cubic sodium bismuthide by PBEsol => E_form -0.38 eV atom⁻¹ [observed: Na3Bi (P63/mmc): formation enthalpy = -190.5 kJ/mol]
Ge1 Si2 in #15 by BLYP (remark: doubtful: it includes the strain energy of another functional's geometry) => E_form 0.05 eV atom⁻¹
Ga8 S4 Se1 Te3, atomically thin sheet by PBEsol => E_form -0.48 eV atom⁻¹
Ga2AlN3 in Pm by PET-OMat-S (machine-learned potential) => E_form -0.82 eV atom⁻¹
theta-aluminum oxide in #12 by PBE => E_form -3.01 eV atom⁻¹ [observed: Al2O3 (α, R-3c): formation enthalpy = -3.473 eV/atom (298.16 K)]
RuCoIrNiSi8 in P2/m by r2SCAN => E_form -0.41 eV atom⁻¹
In1 N4 Sc2 Y1 in #139 by r2SCAN => E_form -1.52 eV atom⁻¹
As1 Ir2 S2 Sb1 in #4 by PET-OMAD-S+D3(BJ) (machine-learned potential) => E_form -0.64 eV atom⁻¹
Ga1 In3 P2 Sb2 in #35 by r2SCAN => E_form -0.26 eV atom⁻¹
C1 Ge4 Si2 Sn3 in #44 by PBEsol => E_form 0.18 eV atom⁻¹
Cs1 F4 H2 K1 in #97 by PET-MAD-S 1.6 (machine-learned potential) => E_form -2.40 eV atom⁻¹
FeB-type hafnium monosilicide by PBE (remark: doubtful: it includes the strain energy of another functional's geometry) => E_form -0.84 eV atom⁻¹ [observed: formation enthalpy = -34 kcal/mol (298 K, listed as formation energy)]